Task: estimate the B3LYP-D4/C-PCM result for the first transition state in the aqueous cleavage of the Si-Ge bond of Si(GeH3)(OH)2-GeH3 (a cluster model of SiGe) by HF (4 further explicit waters, etchant at 1 mol/L, associative path; at this point: Si-F forms and 3 H transfers).
Answer: Si-Ge distance (bond to the leaving group) 2.400 Å, magnitude of the imaginary frequency 245 cm-1, Si-F distance (forming bond) 1.973 Å and angle between the forming bond and the bond to the leaving group 83 degrees